Simulation summary

Q: What does HSE06 hybrid DFT give for V_O near the interfaces of SiO2 on the two polar faces of 4H-SiC (5.2 Å into the amorphous SiO2 from interface 1, the Si face, (0001), of 4H-SiC against SiO2, total charge 0, reaction: Si-Si + a free H atom → Si• + H-Si, or a bridge of H) (remark: one path at one site in one model; not checked against measurements)?
A: The initial-state energy referenced to the neutral site and a free hydrogen atom is 0.08 eV and the EFS relative to neutral site + free H atom is -1.85 eV.

Task: estimate the RPBE result for an intact Si-O bond near the interface of m-HfO2(001) on amorphous SiO2 (0.6 Å into the amorphous SiO2 from interface 1, total charge 0, reaction: Si-O + a free H atom → Si• + H-O) (remark: one path at one site in one model; the bonds that change differ from those named; not checked against measurements).
Answer: initial-state energy referenced to the neutral site and a free hydrogen atom 0.09 eV, TS energy relative to the neutral site and a gas-phase H atom 0.77 eV and EFS relative to neutral site + free H atom -0.06 eV